Simulation summary

crystal; space group; method; bulk modulus B [GPa]
BaSnOTe; Pnma; r²SCAN+rVV10; 36